Calculated properties

CH3CH2I(ads) → CH2CH2I(ads) + H(ads) on Me-amd-precovered (3.1 nm⁻²) Ru(0001), 1.59 nm² cell, Me-amd: N,N'-dimethylacetamidinate; RPBE//rev-vdW-DF2 (remark: any barrier to entering the layer is left out; only an estimate, as no saddle converged; a reactant or product has no intact minimum; further bonds break past the saddle); transition-state energy referenced to the vapour-phase reactant 2.63 eV
reaction Ir(acac)3* → Ir(acac)2* + acac* on Ir(211) precovered with 1.1 acac per nm², 1.82 nm² cell, acac: acetylacetonate; rev-vdW-DF2 (remark: this method missed its lab check on clean surfaces' barriers; any barrier to entering the layer is left out; DFT didn't follow the whole path); transition-state energy referenced to the vapour-phase reactant -1.42 eV
the reaction H2O2* → 2 OH* on Rh(111) precovered with 11.9 O per nm², 1.01 nm² cell; optB88-vdW//rev-vdW-DF2 (remark: the same calculation in rev-vdW-DF2 missed its lab check on clean surfaces' barriers; any barrier to entering the layer is left out); transition-state energy referenced to the vapour-phase reactant -0.35 eV
reaction Mo(CH2CHCH2)Cp(CO)2* → Mo(CH2CHCH2)(CO)2* + (Cp)* on Mo(321) precovered with 10.8 NH per nm², 1.67 nm² cell; rev-vdW-DF2 (remark: this method missed its lab check on clean surfaces' barriers; the path may rise further; only an estimate, as no saddle converged); transition-state energy referenced to the vapour-phase reactant 1.24 eV
the reaction SiH3N(CH3)2* → SiH2N(CH3)2* + H* on Si-terminated C54-TiSi2(111) precovered with 8.8 Br per nm², 1.36 nm² cell; RPBE//rev-vdW-DF2 (remark: the layer has a lower arrangement that the search missed; the surface itself rearranges; the search may have missed a lower arrangement of the layer; may include a further rebuilding of the surface; the layer is metastable); transition-state energy referenced to the vapour-phase reactant 2.00 eV